Calculated properties

Q: What does LDA give for monoclinic TiNiSi [C2/m, monoclinic] (remark: doubtful: it includes the strain energy of another functional's geometry)?
A: The formation energy per atom is -0.77 eV/atom.

Q: What does HSE06 give for tetragonal AgCu2Ti [I-4m2, tetragonal] (remark: doubtful: it includes the strain energy of another functional's geometry)?
A: The formation energy per atom is 0.13 eV/atom.

Q: What does PET-OMAD-S (machine-learned potential) give for trigonal ordered Hf1.5Zr0.5In [P-3m1, trigonal]?
A: The formation energy per atom is -0.21 eV/atom.

Task: estimate the r2SCAN+D4 result for orthorhombic InGaAlP3 [C222_1, orthorhombic] (remark: doubtful: it includes the strain energy of another functional's geometry).
Answer: formation energy per atom -0.53 eV/atom

Q: What does SevenNet-l3i5 (machine-learned potential) give for trigonal ordered Hf0.75Ti0.25P [P3m1, trigonal]?
A: The formation energy per atom is -1.29 eV/atom.

Task: estimate the r2SCAN+SOC result for orthorhombic TaW3Mo4 [Pmmm, orthorhombic].
Answer: formation energy per atom -0.08 eV/atom

Q: What does optB88-vdW give for Zr2S3Se [Pm] (remark: doubtful: it includes the strain energy of another functional's geometry)?
A: The formation energy per atom is -1.69 eV/atom.

Task: estimate the rSCAN result for Heusler Rh2CuSn [Fm-3m, cubic] (remark: doubtful: it includes the strain energy of another functional's geometry).
Answer: formation energy per atom -0.37 eV/atom